formula; case; theory; remark; result
decomposition of CH₂CH* into C₂H₂* and H* over Ni/Si-terminated NiSi(010) (lattice constants ordered b < a < c); -; harmonic transition-state theory on rev-vdW-DF2; this method missed its lab check on barriers; "log₁₀ of the forward rate constant k_f (s⁻¹) at 200 °C 6.1; log₁₀ of the forward rate constant k_f (s⁻¹) at 300 °C 7.3; log₁₀ of the forward rate constant k_f (s⁻¹) at 400 °C 8.2; log10 k_b (s⁻¹ per site, unit coverages) at 300 °C 6.3"
a-HfO₂ slab with 6.7 surface OH per nm²; "reaction Hf(NMe2)4 → HfC8H24N4(H)* (in which the surface's O-H bond parts, with what it took from the surface in brackets; Hf(NMe2)4 = tetrakis(dimethylamido)hafnium) at a full inhibitor layer of acetylacetone (enol) (bound by Hacac + OH* → C5H7O2* + H2O; 3.3 per nm²), less one molecule per cell,, 10 Pa gas pressure, 1.19 nm² cell"; transition-state theory on rev-vdW-DF2//r²SCAN+rVV10; "not checked against measurements; from a constrained structure, not a true saddle; one patch of a glass that a learned potential made; the product can fall back, so it assumes a further step that takes 1 s; the top may be a constrained point on the way into the layer; with estimated vibrations"; "log10 of the site-normalised net rate (s⁻¹) at 150 °C, parallel reactions not considered -17.4; log10 of the site-normalised net rate (s⁻¹) at 250 °C, parallel reactions not considered -18.1; log10 of the site-normalised net rate (s⁻¹) at 350 °C, parallel reactions not considered -18.5"